Computed values

| crystal | system | theory | remark | result |
|---|---|---|---|---|
| SiH$_{3}$Cl on Si-terminated TaSi$_{2}$(10$\bar{1}$2) with 3.9 preadsorbed N(CH$_{3}$)$_{2}$ per nm² | slab area 1.53 × 10⁻¹⁴ cm² per cell | RPBE//rev-vdW-DF2 | the same calculation in rev-vdW-DF2 missed its lab check on clean surfaces; a pose with a barely broken bond is lower; an adsorbed state may be short-lived | E$_{ads}$ (negative if bound) 0.22 eV |
| clean rutile TiO$_{2}$(110) | ordered monolayer of the sulfonic acid C18H38O3S (R-SO3H → RSO3* + H*, R = octadecyl, H* on a surface anion) | optB88-vdW on rev-vdW-DF2 geometries | this kind of calculation missed its lab check; sensitive to the slab's thickness; at one density or more, not every molecule is bonded to the surface; at one density or more, protons moved, so the layer isn't quite the equation's product | packing density with the lowest energy per molecule among 2.61, 3.49 and 5.23 2.61 molecules/nm² |
| zircon (ZrSiO$_{4}$) | H–La complex (H$_{i}$–La$_{Zr}$), charge 0, C1 symmetry, local vibrational mode: the 3rd highest of 4, mostly of atoms other than the defect's H, in a phonon gap | r2SCAN | - | mode kinetic energy fraction on O at 0.99 Å from the defect's H 0.54; fraction of the mode's kinetic energy on a nearby Si atom 0.29; fraction of the mode's kinetic energy localized on the defect's H atom 0.09 |
| Cl diffusion along the coincidence interface of Cu(111) with C-terminated 3C-SiC(-1-1-1) | coincidence-site match of 13:9 surface cells, θ = 13.9°, SiC strain -1.4%, -1.4% | r2SCAN | this method missed its lab check; an idealized interface | activation energy for diffusion along [$\bar{1}$01] (including any defect formation energy) 1.75 eV; activation energy for diffusion along [1$\bar{2}$1] (including any defect formation energy) 1.75 eV; activation energy difference relative to bulk diffusion, along the easiest direction 0.31 eV; activation energy of the triple product sδD_gb minus that of bulk diffusion (easiest direction) -0.66 eV |